1. SrZnO2 (strontium zinc oxide) (space group Pnma): PBEsol, with HSE06's band energies acoustic phonon contribution to electron resistivity (to the nearest 5%) 0.00 %, electron transport lifetime τ_tr 24 fs, electron mobility μ_e along the most favorable axis, from full electron–phonon matrix elements 140 cm² V⁻¹ s⁻¹, absolute value of the Seebeck coefficient S at n = 10¹⁸ cm⁻³ (n-type, same model) 310 μV K⁻¹, conduction-band density-of-states mass from the HSE06 band structure 0.35 m_e, electron weighted mobility μ_w (mobility × DOS mass^(3/2)) 24 cm² V⁻¹ s⁻¹